DFT results

HSE06 hybrid DFT run on CsKH2Br4 in I422 finished: energy of formation = -1.14 eV/atom
PET-MAD-S 1.6 (machine-learned potential) run on MgSnH₆ in P312 finished: energy of formation = 0.23 eV/atom
rev-vdW-DF2 run on PbNS₃ in R3̄ finished: energy of formation = 0.09 eV/atom
MS0 run on LaScAl₂O₆ in P3̄m1 (remark: doubtful: it includes the strain energy of another functional's geometry) finished: energy of formation = -3.34 eV/atom
r2SCAN meta-GGA run on NbV₄Co in F4̄3m (remark: doubtful) finished: energy of formation = 0.18 eV/atom
r2SCAN meta-GGA run on In₂WBr₆ in Fm3̄m finished: energy of formation = -0.71 eV/atom
r2SCAN meta-GGA run on CaSnS₂ in P4/nmm, starting from the P21/m structure finished: energy of formation = -1.41 eV/atom
GGA-PBEsol run on AgLi2IrH6 in P-3m1 finished: energy of formation = -0.31 eV/atom